{"formula": "Pt adsorbed on free-standing single-layer GaSe", "xc": "HSE06 hybrid DFT", "remark": "a charge is only barely stable", "stable charge state at midgap Fermi level [e]": 0.00, "highest stable charge state [e]": 1, "smallest stable q (signed) [e]": -1}
{"formula": "adsorbate-free Co(0001)", "case": "band of the N-H stretch of NH bonded to C and two Co (one mode per cell) at the reacting site after the step aniline → NHPh* + H* (aniline dissociates at a bond to H), lateral cell size 0.8 nm²", "xc": "GGA-PBEsol", "remark": "such values missed their lab check in r2SCAN+rVV10; the product may have lower forms", "harmonic vibrational frequency [cm-1]": 3251}
{"formula": "gas-phase dissociative ionization e⁻ + MnCp(CO)(CNMe) → Mn(CO)(CNMe)⁺ + Cp + 2 e⁻", "case": "CNMe: methyl isocyanide", "xc": "PBE0-D3(BJ)//ωB97X-D3(BJ)", "remark": "not checked against measurements; a ground state's spin is unsure", "thermochemical onset at 0 K [eV]": 8.80}
{"formula": "self-trapped holes (a peroxide at charge +2) in amorphous InGaZnO4 of low density (5.53 g/cm³)", "case": "on atoms within a few Å of an O site at the VBM, initial bond lengths O–Ga 1.95 Å and O–Zn 1.97, 2.04, 2.08 Å", "xc": "DD-PBE0", "remark": "a learned potential made the glass; not checked against measurements, and a related check on crystals missed; one site in one model", "(2+/0) thermodynamic transition level below the conduction band edge [eV]": 1.78, "(2+/0) thermodynamic transition level above the valence band edge [eV]": 1.71}
{"formula": "4H-carborundum", "case": "Cl–Ga complex (Cl_C–Ga_Si), 4H polytype, charge +1, spin 1/2, on the hexagonal site of C and the hexagonal site of Si, about Cs symmetry, nucleus: C with 4 Si at 1.83 to 1.91 Å, 1.83 Å from the atom with the most spin", "xc": "r2SCAN on HSE06 geometries", "remark": "in a test radical the isotropic part was over 25% off the all-electron value", "A_iso(¹³C) [MHz]": 30.6, "b(¹³C) (where A∥ = a + 2b) [MHz]": 1.66}
{"formula": "pristine (10-10) face of GaN", "case": "ordered monolayer of the thiol C2H6S (R-SH → RS* + H*, R = ethyl, H* on a surface anion), 2-molecule cell, 2.43 molecules/nm²", "xc": "BEEF-vdW on rev-vdW-DF2 geometries", "remark": "not checked against measurements", "grafting energy per molecule from the vapour onto the ungrafted surface (favourable when negative) [eV]": -2.55}
{"formula": "T-phase (P4mm) BaTiO3 (001) layer between two grounded Pt (001) contacts", "case": "thickness 17 cation planes, BaO on both faces, ε = -3% biaxial, fcc Pt strained to fit the film, abrupt monodomain, plane 1 at the interface the polarization points away from", "xc": "r2SCAN+rVV10", "remark": "not checked against measurements", "layer-resolved out-of-plane cation–anion polar shift (cation layer 7) [Å]": 0.26, "layer-resolved out-of-plane cation–anion polar shift (cation layer 8) [Å]": 0.25, "layer-resolved out-of-plane cation–anion polar shift (cation layer 9) [Å]": 0.26, "layer-resolved out-of-plane cation–anion polar shift (cation layer 10) [Å]": 0.25, "layer-resolved out-of-plane cation–anion polar shift (cation layer 11) [Å]": 0.27, "layer-resolved out-of-plane cation–anion polar shift (cation layer 12) [Å]": 0.25}
{"formula": "pre-reaction complex of the gas-phase protolysis W(NH2)Cl4 + NH3 → W(NH2)2Cl3 + HCl", "case": "multiplicity: doublet", "xc": "PBE0-D3(BJ)//ωB97X-D3(BJ)", "remark": "not checked against measurements; strong spin-orbit coupling is left out", "ΔH(298 K) relative to separated reactants [kJ/mol]": -102.8}
{"formula": "monoclinic hafnium dioxide", "case": "Ca–Ti complex (Ca_Hf–Ti_Hf), charge -1, spin 1/2, about C1 symmetry, nucleus: Hf with 7 O at 2.02 to 2.28 Å, 2.15 Å from the atom with the most spin", "xc": "DD-PBE0 on HSE06 geometries", "remark": "this charge is never the stable one; the isotropic part lacks core polarization", "isotropic component of the ¹⁷⁷Hf hyperfine tensor [MHz]": -9.15, "¹⁷⁷Hf dipolar HFC A_dip (A∥ = A_iso + 2A_dip) [MHz]": 1.00}
{"formula": "bare WC(0001), ending in W", "case": "ordered monolayer of the thiol C6H6S (R-SH → RS* + ½ H2, R = phenyl), 1-molecule cell, 3.42 molecules/nm²", "xc": "BEEF-vdW on rev-vdW-DF2 geometries", "remark": "this kind of calculation missed its lab check; such changes were mostly too negative; a ring has leant over, and binds through its carbons", "coating-induced work function change [eV]": -1.85}
{"formula": "OH-terminated α-cristobalite SiO2(101), 4.9 single SiOH/nm²", "case": "reaction O-H* + VCp2 → O-V(C5H5)* + CpH (first ligand exchange), 1.63 nm² slab cell", "xc": "HSE06-D3(BJ)//r2SCAN+rVV10", "remark": "r2SCAN+rVV10 missed its lab check on barriers; a second program differs on some of this step's energies", "Ea from the adsorbed state [eV]": 1.21, "ΔETS with reactants at infinite separation as reference [eV]": 0.40, "barrier for the back reaction of the adsorbed products [eV]": 0.67, "overall energy barrier including desorption (largest rise from any state to a later one) [eV]": 1.63}
{"formula": "hydrogen-terminated silicon (100)-(2×1) with one hydrogen atom at each end of every dimer", "case": "band of the rock of CH3 bonded to C (mixed with the C-C stretch of CH3 bonded to C; rock of CH2 bonded to C and N; the higher in wavenumber of 2 such; 7 modes per cell) at the reacting site after the step Si-H* + Hf(NEt2)4 → Si-Hf(NEt2)3* + HNEt2, lateral cell size 1.2 nm²", "xc": "rev-vdW-DF2", "remark": "the product may have lower forms", "intensity-weighted harmonic frequency ΣI_iω_i/ΣI_i [cm-1]": 1067}
{"formula": "triclinic Ge4SeS3", "sg": "No. 2", "case": "O substitutional on Se, alloy with ordered site occupancies", "xc": "DD-RSH-CAM", "sole stable charge state [e]": 0.00}
{"formula": "wurtzite ZnO", "sg": "P63mc", "case": "Ag on Zn's site next to Li on Zn's site, charge 0, spin 1, about Cs symmetry, nucleus: O with 2 Zn at 1.98 Å, 1 Li at 2.05 Å and 1 Ag at 2.10 Å, 2.1 Å from the atom with the most spin", "xc": "r2SCAN on HSE06 geometries", "electric quadrupole interaction constant eQV_zz/h of O-17 [MHz]": -7.00, "site spin magnetisation (Voronoi-cell integration) [electrons]": 0.415}
{"formula": "zero-bias junction of FE Hf0.5Zr0.5O2(001) (Pca2_1) with O-terminated IrO2(100) on both sides", "case": "8 cation planes thick, ordered alloy, rutile IrO2 strained to fit the film, abrupt single-domain model, polarization counted from cubic fluorite, with 1/2 O added and 1/2 H added for each outermost cation at its top interface, polarized toward the top interface, planes counted from the interface that the polarization points away from", "xc": "r2SCAN+rVV10", "remark": "not checked against measurements", "local density of states at the Fermi energy in cation plane 7 [per eV per cation]": 0.0015, "local density of states at the Fermi energy in cation plane 8 [per eV per cation]": 0.028}
{"formula": "Ga2O3 in the amorphous phase", "case": "Ga atom (bonded to 4 O; 3.99 Å from the defect) at an O vacancy holding two H (charge +2; as one H on metal and a hydroxyl; the missing O was bonded to 3 Ga; nearest metals Ga at 1.8 Å, Ga at 1.9 Å, Ga at 2.3 Å, Ga at 3.0 Å and Ga at 3.7 Å)", "xc": "LAK on r2SCAN geometries", "remark": "such values missed their lab check; a learned potential made the glass; the sign means little, as η is near 1", "NQCC C_Q for Ga-71 [MHz]": -8.2}
{"formula": "SiH2ClN(CH3)2 + HCl → SiHCl2N(CH3)2 + H2 TS (protolysis, gas phase)", "case": "singlet pathway", "xc": "ωB97X-D3(BJ)", "Si···H separation in the bond undergoing cleavage [Å]": 1.72, "MBO(Si–H) for the breaking bond": 0.40, "H···Cl separation in the bond undergoing cleavage [Å]": 1.74, "MBO(H–Cl) for the breaking bond": 0.25, "forming Si–Cl bond length [Å]": 2.53, "forming-bond Si-Cl Mayer BO": 0.57}
{"formula": "initially clean cubic TaN(100) after adsorption of 7.8 H atoms per nm²", "case": "removal of one surface atom as NH3(g), lateral cell area of 0.77 nm²", "xc": "RPBE//r2SCAN+rVV10", "remark": "not checked against measurements; a rebuilt layer, which a real surface needn't reach; an upper bound; r2SCAN+rVV10's magnetism here may be an artefact; the starting surface has a lower form", "removal energy at the easiest site found, with any ligands taken from the surface [eV]": 2.10}
{"formula": "the reaction Rh(CH2CHCHCH2)(Cp)* + O* → Rh(CH2CHCHCH)(Cp)* + OH* on Rh(100)", "xc": "harmonic transition-state theory on r2SCAN+rVV10//rev-vdW-DF2", "remark": "the same calculation in rev-vdW-DF2 missed its lab check on barriers; an adsorbate's ring lies on the surface, and has nearly left its metal", "common logarithm of the rate constant of the forward reaction in s⁻¹ per site, at 200 °C and unit coverages": 0.2, "common logarithm of the rate constant of the forward reaction in s⁻¹ per site, at 300 °C and unit coverages": 2.2, "common logarithm of the rate constant of the forward reaction in s⁻¹ per site, at 400 °C and unit coverages": 3.6, "300 °C reverse rate constant per site at unit coverages, log10(k/s⁻¹)": -0.3}
{"formula": "hafnium zirconate", "sg": "No. 7", "case": "La–Si complex (La_Hf–Si_Hf), polar orthorhombic phase, Hf and Zr in alternate (001) planes, charge 0, spin 1/2, about C1 symmetry, nucleus: Zr with 7 O at 2.06 to 2.33 Å, 2.17 Å from the atom with the most spin", "xc": "PBEsol on HSE06 geometries", "remark": "a lower, rearranged state exists", "⁹¹Zr nuclear quadrupole coupling constant (NQCC) [MHz]": 33.3, "site spin magnetisation (Voronoi-cell integration) [electrons]": 0.005}
{"formula": "rutile TiO2 with 1 C for Ti in 16 formula units", "case": "stress-free, space group Cm, the ideal rutile cell's axes a ≤ b, single domain at 0 K and fixed strain", "xc": "r2SCAN+rVV10 with PBEsol's Born charges and ε∞", "remark": "this method missed its lab check; the cell is polar, so this may be a frozen ferroelectric's response; undoped rutile TiO2 comes out much too soft", "large-signal permittivity along c over ±1 MV/cm": 153, "P_ind along c (E = 1 MV/cm) [μC/cm2]": 13.50, "energy storage density at 1 MV/cm along c [J/cm³]": 5.98}
{"formula": "Mn substituting for Ti at the coincidence interface of C54 TiSi2(001) with Ta-terminated WC-type TaN(0001)", "case": "one solute atom per 1.38 nm², matched at 7:19 surface cells, rotated by 4.2°, TaN strained by -1.2% and -1.8%, with a the shortest axis and c the longest", "xc": "GGA-PBEsol", "remark": "the same calculation in r2SCAN missed its lab check; an idealized interface, with no sites tried inside the TaN; the conductor would break within itself first", "ΔW_sep per solute atom (Rice-Wang), solute on the TiSi2 fracture surface, negative for embrittlement [eV]": -0.22}
{"formula": "rutile SnO2", "sg": "P42/mnm", "case": "Ca on Sn's site, charge 0, spin 1, about C2v symmetry, nucleus: Sn with 6 O at 2.00 to 2.13 Å, 2.13 Å from the atom with the most spin, mean of 2 alike", "xc": "HSE06 hybrid DFT", "remark": "the isotropic part lacks core polarization", "smallest-magnitude principal value of the ¹¹⁹Sn hyperfine tensor [MHz]": 70.5, "intermediate-magnitude principal value of the ¹¹⁹Sn hyperfine tensor [MHz]": 72.6, "tin-119 hyperfine tensor eigenvalue with the largest absolute value [MHz]": 79.4}
{"formula": "cubic indium sesquioxide", "case": "Mo substitutional on In, charge +1, spin 1, on the In site with 6 O at a mean 2.19 Å, about C2 symmetry, nucleus: In with 6 O at 2.13 to 2.26 Å, 3.38 Å from the atom with the most spin, mean of 2 alike", "xc": "DD-PBE0 on HSE06 geometries", "remark": "the isotropic part lacks core polarization", "isotropic part of the ¹¹⁵In hyperfine interaction [MHz]": 110, "¹¹⁵In dipolar hyperfine coupling T (A∥ = A_iso + 2T) [MHz]": 2.22}
{"formula": "the reactant complex of the gas-phase abstraction Al(CH3CH(CH3)O)(CH3)2 + NH2 → Al(CH3C(CH3)O)(CH3)2 + NH3", "case": "doublet", "xc": "ωB97X-D3(BJ)", "entropy difference ΔS vs. free reactants (298 K, 1 bar) [J/(mol K)]": -143.7, "Al–N bond length (additional bond between the reactants) [Å]": 1.79, "Mayer bond order of the additional Al–N bond between the two reactants": 1.16, "Hirshfeld fragment charge (first reactant) [e]": 0.21, "net unpaired spin population on the atoms from the first reactant": 0.95}
{"formula": "HF2⁻-mediated Si–O bond scission in the SiO2 model cluster Si(OSiH3)F2-OSiH3 in water", "case": "4 additional explicit waters, etchant concentration 1 mol/L, associative mechanism, alternative to the lowest-energy path located", "xc": "PBE0-D3(BJ)/SMD//B3LYP-D4", "remark": "this method missed its lab check", "ΔG‡(25 °C, largest rise from reactants or any earlier minimum) [kJ/mol]": 41.9}
{"formula": "H–Ge(100)(2×1) with one Ge–H bond per dimer atom", "case": "C atom (in CH3; bonded to 3 H, and to Ge of the surface) of the adsorbed product of the step Ge-H* + AlMe2(OiPr) → Ge-Me* + AlHMe(OiPr), adsorbed at a surface density of 0.78 × 10¹⁴ per cm²", "xc": "r2SCAN+rVV10", "remark": "the product may have lower forms", "r(C-H) [Å]": 1.09, "C–Ge bond length to the surface [Å]": 1.97, "perpendicular height above the outermost heavy atom of the adsorbate-free substrate [Å]": 1.9}
{"formula": "clean (110) face of InAs", "case": "reaction In(CH3)3(g) → In(CH3)2* + CH3* (dissociative adsorption; In(CH3)2 goes to the As atom and CH3 to the In atom) at two bonded surface atoms (bare In and bare As), 1.57 nm² slab cell", "xc": "HSE06-D3(BJ)//r2SCAN+rVV10", "remark": "not checked against measurements", "ΔE_ads before reaction (negative if bound) [eV]": -1.39, "overall reaction energy, from the separated reactants to the product [eV]": -1.72}
{"formula": "Al(Me-amd)(CH3)2 adsorbed on Al/Co-terminated CoAl(110)", "case": "Me-amd: N,N'-dimethylacetamidinate", "xc": "detailed balance with unit sticking on rev-vdW-DF2", "remark": "this method missed its lab check on binding energies; a bond is so stretched that an adsorbate may be little more than its pieces", "common logarithm of the desorption rate coefficient k_des in s⁻¹ at 200 °C": -0.8, "common logarithm of the desorption rate coefficient k_des in s⁻¹ at 300 °C": 2.8}
{"formula": "Mo(CH2CHCHCH2)(CH2CHCCH2)(ads) → Mo(CH2CHCHCH2)(ads) + CH2CHCCH2(ads) on O-covered Mo(110), initial O coverage 8.0 atoms nm⁻²", "case": "simulation cell of 1.12 nm² in the surface plane", "xc": "RPBE//rev-vdW-DF2", "remark": "this method puts whole depositions too far uphill; the layer rearranges into a higher form than its reference, and a lower one may exist", "energy of reaction with all species adsorbed separately [eV]": -0.25}
{"formula": "wet-chemical Si-H bond oxidation by aqueous H2O2 in a Si(GeH3)(SiH3)2-H cluster representing SiGe", "case": "alternative to the lowest reaction path found, via single-step oxidation, 3 extra explicit waters, c(etchant) = 1 mol/L", "xc": "ωB97M-V/SMD//B3LYP-D4", "remark": "this method missed its lab check; probably too high, as this functional overestimates saddles with a long O-O bond", "ΔG‡(25 °C, largest rise from reactants or any earlier minimum) [kJ/mol]": 181.1}
{"formula": "thermal ALD of RuAl on Al-terminated RuAl(100) from RuCp2, then Al(CH3)2Cl, then H2", "case": "doses: 10 Pa for 2 s then 100 Pa for 10 s then 100 Pa for 10 s, with 5 s purges", "xc": "a mean-field microkinetic model on r2SCAN+rVV10//rev-vdW-DF2 (worse than guessing on published processes)", "remark": "this model missed its lab check; the model has no sink for the precursor's carbon, so any that stays limits growth; the cycles deposit an excess of the co-reactant's metal, with solid C favoured; the co-reactant alone keeps depositing its own metal", "net growth per cycle of ruthenium at a deposition temperature of 300 °C [atoms/nm²]": 0.013, "net growth per cycle of ruthenium at a deposition temperature of 400 °C [atoms/nm²]": 0.013}